ordered In0.25Al0.75P (space group P-43m) / an estimate of the branch point (r2SCAN+rVV10) / branch-point energy EBP above the valence-band edge 0.88 eV
Ni(110)/B(11-20) interface, lattice match 3 / r2SCAN+rVV10 (remark: this method failed a lab check: work of separation) / separation work 3.69 J/m2